Computed values

rhombohedral ZnInAsTe (R3m, no. 160), electrons | HSE06 with spin–orbit coupling | Seebeck coefficient at 300 K (doping 1e+18 per cm³) -161 μV/K | Seebeck coefficient at 300 K (doping 1e+19 per cm³) -50 μV/K
cubic ordered Ga0.75Al0.25N (P-43m, no. 215), electrons | r²SCAN with spin–orbit coupling | Seebeck coefficient at 300 K (doping 1e+18 per cm³) -302 μV/K | Seebeck coefficient at 300 K (doping 1e+19 per cm³) -128 μV/K | Seebeck coefficient at 300 K (doping 1e+20 per cm³) -34 μV/K
trigonal SrZrV2O8 (P-3m1, no. 164), electrons | r²SCAN with spin–orbit coupling | Seebeck coefficient at 300 K (doping 1e+18 per cm³) -589 μV/K | Seebeck coefficient at 300 K (doping 1e+19 per cm³) -392 μV/K | Seebeck coefficient at 300 K (doping 1e+20 per cm³) -211 μV/K | Seebeck coefficient at 300 K (doping 1e+21 per cm³) -78 μV/K
rock-salt LuBi (Fm-3m), holes | HSE06 with spin–orbit coupling | Seebeck coefficient at 300 K (doping 1e+18 per cm³) -7 μV/K | Seebeck coefficient at 300 K (doping 1e+19 per cm³) -7 μV/K | Seebeck coefficient at 300 K (doping 1e+20 per cm³) -7 μV/K | Seebeck coefficient at 300 K (doping 1e+21 per cm³) 0 μV/K
trigonal P2TeO6F2 (P-3, no. 147), holes | r²SCAN with spin–orbit coupling | Seebeck coefficient at 300 K (doping 1e+18 per cm³) 652 μV/K | Seebeck coefficient at 300 K (doping 1e+19 per cm³) 454 μV/K | Seebeck coefficient at 300 K (doping 1e+20 per cm³) 260 μV/K | Seebeck coefficient at 300 K (doping 1e+21 per cm³) 96 μV/K
cubic yttrium oxide fluoride (F-43m, no. 216), holes | HSE06 with spin–orbit coupling | Seebeck coefficient at 300 K (doping 1e+18 per cm³) 874 μV/K | Seebeck coefficient at 300 K (doping 1e+19 per cm³) 676 μV/K | Seebeck coefficient at 300 K (doping 1e+20 per cm³) 478 μV/K | Seebeck coefficient at 300 K (doping 1e+21 per cm³) 287 μV/K
monoclinic C6H4Ag2N4 (P21/c, no. 14), electrons | r²SCAN with spin–orbit coupling | Seebeck coefficient at 300 K (doping 1e+18 per cm³) -596 μV/K | Seebeck coefficient at 300 K (doping 1e+19 per cm³) -398 μV/K | Seebeck coefficient at 300 K (doping 1e+20 per cm³) -203 μV/K | Seebeck coefficient at 300 K (doping 1e+21 per cm³) -40 μV/K
hexagonal YbMgGa4 (P-6m2, no. 187), electrons | r²SCAN with spin–orbit coupling (remark: The undoped crystal's own electrons and holes change the coefficient by 10 μV/K or more up to 10²¹ per cm³ at 300 K, up to 10²¹ at 600 K and up to 10²¹ at 900 K, and the second set's often at heavier doping and lower temperature too. Those values hang on the overlap, and on giving electrons and holes the same relaxation time. r2SCAN can close a real gap. HSE06 gives these bands no gap) | Seebeck coefficient at 300 K (doping 1e+18 per cm³) -32 μV/K | Seebeck coefficient at 300 K (doping 1e+19 per cm³) -32 μV/K | Seebeck coefficient at 300 K (doping 1e+20 per cm³) -32 μV/K | Seebeck coefficient at 300 K (doping 1e+21 per cm³) -27 μV/K
rhombohedral Cu3TaTe3Se (R3m, no. 160), holes | HSE06 with spin–orbit coupling | Seebeck coefficient at 300 K (doping 1e+18 per cm³) 380 μV/K | Seebeck coefficient at 300 K (doping 1e+19 per cm³) 191 μV/K | Seebeck coefficient at 300 K (doping 1e+20 per cm³) 61 μV/K | Seebeck coefficient at 300 K (doping 1e+21 per cm³) 39 μV/K
CuMo2SbO8 (C2/c), electrons | HSE06 with spin–orbit coupling | Seebeck coefficient at 300 K (doping 1e+18 per cm³) -654 μV/K | Seebeck coefficient at 300 K (doping 1e+19 per cm³) -456 μV/K | Seebeck coefficient at 300 K (doping 1e+20 per cm³) -261 μV/K | Seebeck coefficient at 300 K (doping 1e+21 per cm³) -98 μV/K
hexagonal ScInO3 (P63/mmc, no. 194), electrons | r²SCAN with spin–orbit coupling | Seebeck coefficient at 300 K (doping 1e+18 per cm³) -347 μV/K | Seebeck coefficient at 300 K (doping 1e+19 per cm³) -162 μV/K | Seebeck coefficient at 300 K (doping 1e+20 per cm³) -48 μV/K
orthorhombic Ba4InSbO8 (Cmmm, no. 65), holes | r²SCAN with spin–orbit coupling | Seebeck coefficient at 300 K (doping 1e+18 per cm³) 723 μV/K | Seebeck coefficient at 300 K (doping 1e+19 per cm³) 525 μV/K | Seebeck coefficient at 300 K (doping 1e+20 per cm³) 328 μV/K | Seebeck coefficient at 300 K (doping 1e+21 per cm³) 140 μV/K
Na2ZnGe (Cmcm), holes | r²SCAN with spin–orbit coupling (remark: The undoped crystal's own electrons and holes change the coefficient by 10 μV/K or more up to 10²⁰ per cm³ at 300 K, up to 10²⁰ at 600 K and up to 10²⁰ at 900 K, and the second set's often at heavier doping and lower temperature too. Those values, of which some even have their sign reversed, hang on the overlap, and on giving electrons and holes the same relaxation time. r2SCAN can close a real gap. HSE06 gives these bands no gap) | Seebeck coefficient at 300 K (doping 1e+18 per cm³) -35 μV/K | Seebeck coefficient at 300 K (doping 1e+19 per cm³) -32 μV/K | Seebeck coefficient at 300 K (doping 1e+20 per cm³) -1 μV/K | Seebeck coefficient at 300 K (doping 1e+21 per cm³) 25 μV/K
GaGeAsS (P3m1), holes | HSE06 with spin–orbit coupling | Seebeck coefficient at 300 K (doping 1e+18 per cm³) 443 μV/K | Seebeck coefficient at 300 K (doping 1e+19 per cm³) 250 μV/K | Seebeck coefficient at 300 K (doping 1e+20 per cm³) 91 μV/K | Seebeck coefficient at 300 K (doping 1e+21 per cm³) 26 μV/K
monoclinic La2O2(CO3) (lanthanum dioxide carbonate) (C2/c, no. 15), electrons | r²SCAN with spin–orbit coupling | Seebeck coefficient at 300 K (doping 1e+18 per cm³) -605 μV/K | Seebeck coefficient at 300 K (doping 1e+19 per cm³) -407 μV/K | Seebeck coefficient at 300 K (doping 1e+20 per cm³) -218 μV/K | Seebeck coefficient at 300 K (doping 1e+21 per cm³) -68 μV/K
monoclinic K(HF)(H2PO4) (P21/c, no. 14), electrons | r²SCAN with spin–orbit coupling | Seebeck coefficient at 300 K (doping 1e+18 per cm³) -412 μV/K | Seebeck coefficient at 300 K (doping 1e+19 per cm³) -220 μV/K | Seebeck coefficient at 300 K (doping 1e+20 per cm³) -72 μV/K
SiS2-type beryllium dibromide, holes | r²SCAN with spin–orbit coupling | Seebeck coefficient at 300 K (doping 1e+18 per cm³) 724 μV/K | Seebeck coefficient at 300 K (doping 1e+19 per cm³) 526 μV/K | Seebeck coefficient at 300 K (doping 1e+20 per cm³) 329 μV/K | Seebeck coefficient at 300 K (doping 1e+21 per cm³) 144 μV/K
monoclinic BaIr4S8 (C2/m, no. 12), electrons | r²SCAN with spin–orbit coupling (remark: The undoped crystal's own electrons and holes change the coefficient by 10 μV/K or more up to 10¹⁹ per cm³ at 900 K, and the second set's often at heavier doping and lower temperature too. Those values hang on the gap, and on giving electrons and holes the same relaxation time. r2SCAN usually makes a gap too narrow. HSE06 gives these bands a gap of 1.61 eV) | Seebeck coefficient at 300 K (doping 1e+18 per cm³) -615 μV/K | Seebeck coefficient at 300 K (doping 1e+19 per cm³) -417 μV/K | Seebeck coefficient at 300 K (doping 1e+20 per cm³) -223 μV/K | Seebeck coefficient at 300 K (doping 1e+21 per cm³) -81 μV/K
Hg3O2Cl2 (P21/c), holes | HSE06 with spin–orbit coupling | Seebeck coefficient at 300 K (doping 1e+18 per cm³) 664 μV/K | Seebeck coefficient at 300 K (doping 1e+19 per cm³) 466 μV/K | Seebeck coefficient at 300 K (doping 1e+20 per cm³) 276 μV/K | Seebeck coefficient at 300 K (doping 1e+21 per cm³) 116 μV/K
monoclinic Ba(BrO3)2 (barium bromate) (C2/c, no. 15), electrons | HSE06 with spin–orbit coupling | Seebeck coefficient at 300 K (doping 1e+18 per cm³) -657 μV/K | Seebeck coefficient at 300 K (doping 1e+19 per cm³) -458 μV/K | Seebeck coefficient at 300 K (doping 1e+20 per cm³) -261 μV/K | Seebeck coefficient at 300 K (doping 1e+21 per cm³) -77 μV/K
tetragonal Zn2GeSiN4 (I-4, no. 82), holes | HSE06 with spin–orbit coupling | Seebeck coefficient at 300 K (doping 1e+18 per cm³) 742 μV/K | Seebeck coefficient at 300 K (doping 1e+19 per cm³) 544 μV/K | Seebeck coefficient at 300 K (doping 1e+20 per cm³) 350 μV/K | Seebeck coefficient at 300 K (doping 1e+21 per cm³) 178 μV/K
triclinic K4PdP2S8 (P-1, no. 2), electrons | HSE06 with spin–orbit coupling | Seebeck coefficient at 300 K (doping 1e+18 per cm³) -642 μV/K | Seebeck coefficient at 300 K (doping 1e+19 per cm³) -444 μV/K | Seebeck coefficient at 300 K (doping 1e+20 per cm³) -247 μV/K | Seebeck coefficient at 300 K (doping 1e+21 per cm³) -61 μV/K
orthorhombic ZnBeTe2 (Pmn21, no. 31), holes | HSE06 with spin–orbit coupling | Seebeck coefficient at 300 K (doping 1e+18 per cm³) 400 μV/K | Seebeck coefficient at 300 K (doping 1e+19 per cm³) 221 μV/K | Seebeck coefficient at 300 K (doping 1e+20 per cm³) 95 μV/K | Seebeck coefficient at 300 K (doping 1e+21 per cm³) 25 μV/K
tetragonal AgCd2GaS4 (I-42m, no. 121), holes | HSE06 with spin–orbit coupling | Seebeck coefficient at 300 K (doping 1e+18 per cm³) 574 μV/K | Seebeck coefficient at 300 K (doping 1e+19 per cm³) 380 μV/K | Seebeck coefficient at 300 K (doping 1e+20 per cm³) 210 μV/K | Seebeck coefficient at 300 K (doping 1e+21 per cm³) 96 μV/K